Computed values

[optB88-vdW//rev-vdW-DF2] RhH(PF3)4 on O/Rh(111) at an O precoverage of 7.6 atoms/nm², slab cell with a surface area of 1.57 nm² (remark: the same calculation in rev-vdW-DF2 missed its lab check on clean surfaces; an adsorbed state may be short-lived; it may split as it lands; the layer has a lower arrangement that the search missed; the search may have missed a lower arrangement of the layer; it binds differently on the clean surface): adsorption energy relative to that on the clean surface (positive = destabilized) = 0.39 eV
[RPBE//rev-vdW-DF2] H2O adsorbed on the (0001) face of ruthenium with an existing adlayer of 2.5 acac/nm², 1.59 nm² cell, acac: acetylacetonate (remark: the same calculation in rev-vdW-DF2 missed its lab check on clean surfaces; the clean surface's cell may differ in width): adsorption energy relative to that on the clean surface (positive = destabilized) = -0.20 eV